Calculated properties

rev-vdW-DF2 run on Ag2ReCl6 [R-3, no. 148], atomically thin sheet, 1 layer finished: E_vac − E_VBM = 6.39 eV
DFT (PBEsol) run on Al4Ga2P3Sb3 [Pm, no. 6] finished: isotropic aggregate VP = 5.343 km s⁻¹, polycrystalline shear wave velocity = 3.019 km s⁻¹, θD from the mean sound velocity = 344.8 K
optB86b-vdW run on rutile (titanium dioxide), (100) slab, 11.6 Å film (remark: doubtful: it includes the strain energy of another functional's geometry) finished: E_surf = 1.06 J m-2; vs measured: TiO2 (rutile, P42/mnm): mean surface energy 2.2 J/m² (surface enthalpy)
DFT (PBEsol) run on NiAl [P4/mmm, no. 123] (remark: doubtful) finished: near-Fermi-level density of states (DOS, window half-width ≈ 0.4 eV) = 0.422 states/eV per atom
PET-OMat-S+D3(BJ) (machine-learned potential) run on YSc2InN4 [R3m], neutral Y-on-Sc antisite (site 1 of 2), 32-atom cell, from the pure elements finished: E_f = 0.47 eV
DFT (PBE) run on fluorite strontium fluoride(110) surface [Fm-3m, no. 225], 10.0 Å film finished: E_surf = 0.68 J m-2; vs measured: SrF2 (fluorite, Fm-3m): surface energy 0.26 J/m² (controlled cleavage)
RPBE run on LaLuY2O6 [P3m1] (remark: doubtful: it includes the strain energy of another functional's geometry) finished: LaYO3–LuYO3 mixing energy (P3m1 endmembers as reference) = 23.99 meV atom⁻¹
DFT (PBE) run on copper monotelluride, P atom occupying a Te lattice site in a sheet, 6.25% P (remark: doubtful) finished: WF = 4.58 eV
PBE0@PBE run on sellaite (magnesium fluoride), (001) slab, 10.8 Å film finished: calculated Eg = 8.95 eV; vs measured: bulk MgF2 (P42/mnm): band gap 12.2 eV
DFT (PBEsol) run on lithium iodide(110) surface [Fm-3m, no. 225], 10.5 Å film finished: E_surf = 0.24 J m-2
DFT (PBE) run on Hf3ZrC3N [Pmmm] finished: cell parameter a = 3.281 angstrom, b = 4.628 angstrom, lattice parameter c = 6.564 angstrom
DFT (PBEsol) run on Zn2Na2AsSb [P4mm, no. 99] (remark: doubtful) finished: near-Fermi-level density of states (DOS, window half-width ≈ 0.4 eV) = 0.074 states/eV per atom
r2SCAN meta-GGA run on ordered TiGe0.25Si1.75 [C2, no. 5], Hf atom occupying a Ti lattice site (next to 10 Si), 8.33% Hf finished: near-Fermi-level density of states (DOS, window half-width ≈ 0.4 eV) = 0.331 states/eV per atom
DFT (PBE) run on Sr7Ca [Fm-3m] finished: V/N = 53.1 Å³ per atom
r2SCAN meta-GGA run on PdPt3Si4 [Pm, no. 6], Al atom occupying a Si lattice site (site 3 of 4), 1 in 16 (remark: doubtful: it includes the strain energy of another functional's geometry) finished: substitution energy = -1.05 eV
DFT-LDA run on ReNa2I6 [R-3, no. 148], atomically thin sheet, 2 layers finished: net magnetization = 0.33 Bohr magnetons per atom